First-principles data

When a C atom (in C2H5Ga; bonded to 3 H and C) of reacted GaEt3 (split into C2H5Ga (on Rh) and 2 × C2H5 (on Rh)) on Rh(111) (clean surface) (adsorbate coverage of 1.01 per nm²) is calculated with r2SCAN ΔSCF on r2SCAN+rVV10 geometries (remark: not checked against measurements; other products may be lower), the initial-state part of the C 1s shift (relative to C bonded to 3 H and C in gaseous GaEt3, after adding the adsorbate-free surface's work function) is 1.30 eV.
When the gas-phase reaction SeMe(OiPr) → SeMe + OiPr is calculated with PBE0-D3(BJ), the d(Se-O) to the leaving ligand in the reactant is 1.795 Å, the total Wiberg-Mayer bond order to the leaving ligand is 0.87, the compliance-based force constant of the bond that breaks is 343 N/m, the Q_Bader(L), L = leaving ligand, reactant geometry is -0.49 e and the electronic dissociation energy to frozen fragments is 246 kJ/mol.
When the (10-15) boundary between twin-related grains of WC in the WC crystal structure is calculated with r²SCAN (remark: a lower structure may exist), the radius of the largest sphere that contains no nucleus is 2.56 Å.
When tetragonal Cu2YSi2 (space group I4/mmm) (r2SCAN-relaxed structure) is calculated with r2SCAN+SOC, the average carrier speed at the Fermi level is 8.33 ×10⁵ m/s.
When a junction of one Al-terminated and one Al2-terminated θ-CuAl2(110) electrode separated by a layer of Cl with an areal density of 3.3 atoms nm⁻² (stack order bottom → top, close-packed rows ∥) is calculated with LAK + Landauer transport (remark: the same calculation in r2SCAN missed its lab check on sharp joins of pure metals; an idealized interface; may not be converged; a lower structure may exist), the resistance-area product is 1.48 fΩ m², the mean electron reflection probability is 56.6 % and the Landauer conductance divided by cross-sectional area is 0.3818 ×10¹⁵ S/m².
We ran HSE06 on the Mo interstitial in sinoite (disilicon dinitride oxide) (remark: a lower state may be missing; this method missed its lab check on levels) and found that its emission FWHM at 300 K for electron capture in charge state +2 is 0.82 eV.
We ran RPBE on rescaled PBEsol geometries on the solute element In at the (110)-oriented free surface of cubic molybdenum (space group Im-3m) ((5 4 -1) vicinal without reconstruction, 11.5 Å wide terraces separated by steps running along [1-11], In–In spacing 8.1 Å parallel to the steps) (remark: not checked against measurements) and found that its step-edge binding energy E_b (most favourable terrace site to most favourable step site, positive for attraction to the step) is 0.12 eV, its change in step energy per unit length on moving In from the terrace to the step is -14 meV/Å, its log₁₀(θ_step/θ_terrace) for the most favorable step and terrace sites in the dilute Boltzmann limit at 25 °C is 1.9, its log₁₀(θ_step/θ_terrace) for the most favorable step and terrace sites in the dilute Boltzmann limit at 200 °C is 1.2 and its log₁₀(θ_step/θ_terrace) for the most favorable step and terrace sites in the dilute Boltzmann limit at 400 °C is 0.9.
We ran PBE0-D3(BJ) on r2SCAN+rVV10 geometries on the reaction Si-O + HCl → Si-Cl + H-O of one molecule with one Si-O bond in fluorosilicate glass (SiOF) with 7% F (modelled as Si36F8O68) (at one 1.63 Å bond picked for a low transition state, with the attacked Si bonded to 4 O, and the leaving O to 2 Si at an angle of 132° to the bond) (remark: the same calculation in r2SCAN+rVV10 missed its lab check on reaction energies; the glass is a bond-switching model) and found that its reaction energy ΔE referenced to the isolated molecule and the bare glass, negative if favorable is 0.76 eV.
When bulk solid SbI3 (molecular crystal in the R-3 structure, primitive cell of 2 formula units) is calculated with rev-vdW-DF2 (remark: the crystal's bond lengths may be wrong, to judge by measurements), the dens. is 4.998 g/cm3, the lattice constant a is 7.465 Å, the lattice constant c is 20.754 Å and the lowest optical phonon frequency at Γ is 33 1/cm.
When the etch step CCl4(g) → CCl3 (near the surface, with no covalent bond to it) + Cl (on 1 Al) (CCl4 breaking its C-Cl bond) on Al (111) surface, no adsorbates (in-plane supercell area: 1.10 nm2) is calculated with RPBE//r2SCAN+rVV10 (remark: not checked against measurements; the path was followed in a higher electronic state), the intrinsic activation energy (relative to the adsorbed reactant) is 0.15 eV, the transition state energy with respect to the separated reactants is 0.33 eV, the reverse activation energy is 0.76 eV and the maximum energy climb along the reaction path, from any state to a later one is 0.33 eV.
When SiH2CH3* → CH3* + SiH2* on hex. MoSi2(10-11) (Si-term.) is calculated with harmonic transition-state theory on rev-vdW-DF2 (remark: this method missed its lab check on barriers; the barrier may be far too high, as the path may not begin at the reactant's lowest pose), the lg(k_fwd/s⁻¹) at 200 °C is 3.7, the lg(k_fwd/s⁻¹) at 300 °C is 5.2, the lg(k_fwd/s⁻¹) at 400 °C is 6.2 and the log10(k_rev/s⁻¹) at 300 °C, per site at unit coverages is 3.5.
We ran r²SCAN on Co migration by the vacancy mechanism in WSi2 (space group I4/mmm) (on Si's site, paired with a vacancy of Si) and found that its Bader charge of Co in the lowest-energy configuration is 0.12 e, its magnetic moment of Co in the lowest-energy state is 1.87 μ_B, its defect relaxation volume in the ground state is -1.2 Å^3, its minimum Co-Si distance in the ground state is 2.46 Å and its minimum Co-W distance in the ground state is 2.55 Å.
When the complex formed by Si-site Mg and N-site O in beta-silicon nitride (space group P63/m) (most stable geometry for each charge state) is calculated with HSE06 (remark: the supercell may bias an open shell's anisotropy; a charge isn't stable at this strain; not checked against measurements), the Fermi level above E_V at which the stable charge state changes between +1 and 0, with -2% biaxial strain in the (001) plane is -0.004 eV.
When Pt2Si3 (space group P63/mmc) is calculated with rev-vdW-DF2 (remark: has imaginary modes), the E_f is -0.48 eV atom⁻¹.
We ran ωB97M-V/SMD//B3LYP-D4 with no outer waters on the substitution step from [SnF(OH)3(H2O)2] + HF to [SnF2(OH)2(H2O)2] + H2O in water (remark: not checked against measurements, and ωB97M-V/SMD's mean absolute error on binding constants is 8.1 log units) and found that its decimal logarithm of the equilibrium constant K at 25 °C is 6.8 and its ΔG°_rxn(25 °C) is -38.6 kJ/mol.
We ran r2SCAN ΔSCF on r2SCAN+rVV10 geometries on a C atom (bonded to 3 H and C; 3.6 Å above the adsorbate-free surface's top heavy atom) of intact adsorbed AlEt3 on clean NiSi(010) slab (Miller indices referred to the Pnma cell with b shortest) (adsorbate coverage of 0.89 per nm²) (remark: not checked against measurements; the thin slab distorts; the surface is metastable, as it has a lower form; at best metastable, as a reacted form is lower) and found that its core-level C 1s binding-energy shift (relative to C bonded to 3 H and C in gaseous AlEt3, after adding the adsorbate-free surface's work function) is -1.46 eV, its initial-state part of the C 1s shift (relative to C bonded to 3 H and C in gaseous AlEt3, after adding the adsorbate-free surface's work function) is 0.20 eV and its final-state (screening) part of the C 1s shift (relative to C bonded to 3 H and C in gaseous AlEt3, after adding the adsorbate-free surface's work function) is -1.66 eV.